rev-vdW-DF2//r²SCAN+rVV10 gives the reaction H2(g) + C2H5* → H* + C2H6(g) (exchange with a surface group; the molecule's H atom bonds to the surface group's C atom, and the rest of the molecule stays on the surface) at a surface In atom on otherwise clean (11-20)-oriented InN surface (H on an adjacent N, 1.40 nm² surface cell) (remark: not checked against measurements) an activation barrier relative to the adsorbed state of 1.44 eV, an E_TS − E(separated reactants) of 1.35 eV, an E_a,rev (from adsorbed products) of 1.81 eV and an overall activation energy, largest rise from any state to a later one, with desorption included of 1.44 eV.